{"formula": "germanium carbide (GeC)", "sg": "R-3m, #166", "case": "at 6 GPa", "xc": "GLLB-SC", "electron effective mass m* [m_e]": 0.31}
{"formula": "InGaSe2", "sg": "I222", "xc": "DFT-r2SCAN", "remark": "doubtful: the gap is so narrow that the bands may be inverted", "electron effective mass m* [m_e]": 0.42}
{"formula": "LiInSe2", "sg": "I4/mcm", "xc": "SCAN", "electron effective mass m* [m_e]": 0.23}
{"formula": "ordered Al0.25Ga0.75P", "sg": "P-43m, #215", "xc": "DFT-PBE", "electron effective mass m* [m_e]": 0.19}